Crystal  Symmetry  Method  Crystal density [g/cm^3]  E_hull (compound itself excluded from the hull) [meV/atom]  Crystal binding energy relative to isolated atoms [eV atom⁻¹]
orthorhombic InRuO₄  P2₁2₁2  r2SCAN meta-GGA  6.69  36  4.68